formula	space group	system	functional	work function [eV]
(100) Nb3MgBi6O18 surface	No. 1	top layer O, then O, Bi and MgO2	r2SCAN	6.25